Computed values

Calculations on interstitially incorporated Rh in amorphous CaMgSi2O6 (charge 0, mean over cells) with PBEsol on r2SCAN geometries (remark: not checked against measurements; a learned potential made the glass; a lower path may be missing) yield an E_m for migration 10 Å away from the lowest-energy site of 1.81 eV.